Crystal	Symmetry	Case	Theory	Remark	Sharvin conductance per unit width [G₀/nm]	Conductance per unit cross-section in the ballistic limit [×10¹⁵ S/m²]	(G_bal/A)/(G_bal/A)_bulk	Conductivity ratio σ/σ_bulk assuming equal, constant relaxation times	Ballistic conductance normalized to the clean-film value in the same crystallographic direction
CoSi₂	Fm3̄m	unsupported (111) film with a thickness of 3.07 nm, made, 30-atomic-layer slab, both surfaces Si-terminated, unrelaxed spacing of 0.77 Å to the subsurface Co layer, ordered F adlayer (8.2 atoms/nm²) on the top surface, T = 300 K, transport along [12̄1]	RPBE on rescaled r2SCAN geometries	not checked against measurements	27.3	0.681	0.854	0.704	0.922